Crystal  Space group  Method  Result
Pd₅AgAl₆  P2/m, #10  r2SCAN meta-GGA  DOS at the Fermi level 0.27 per eV per atom
RuI₂Br  Ama2, #40  r2SCAN+rVV10  magnetic polarization J 0.094 T; electron spin polarisation at ε_F -100 %